Simulation summary

When Rb2TeS2 (Cmc21) is calculated with r2SCAN meta-GGA, the electron effective mass m* is 0.56 m0. When MgTi₂Rh (P4mm) (at 6 GPa) is calculated with revTPSS, the near-Fermi-level density of states (DOS, window half-width ≈ 0.2 eV) is 0.447 states/eV per atom and the average electron speed at the Fermi level is 3.622 10⁵ m/s. When Sc₄PdNi₂Cu (R-3m) (+1.5% shear strain between [0001] and [1-100]) is calculated with HSE12s, the computed bandgap energy is 0.0 eV. We ran DFT-LDA on AlInGa₂O₄F₄ (Amm2) (remark: doubtful) and found that its hole effective mass (harmonic mean over directions) is 3.254 m0.